First-principles data

Ga-doped Si (10^19.1 cm⁻³) grown at 900 °C; VASP (PBEsol); log10 of the holes per cm³ 19.10; log10 of the compensating charge per cm³ 12.41; log10 of the solubility per cm³ 19.88; supersaturation -0.213 eV
La2GeI2 [P-3m1]; HSE06; calculated least direct gap 0.74 eV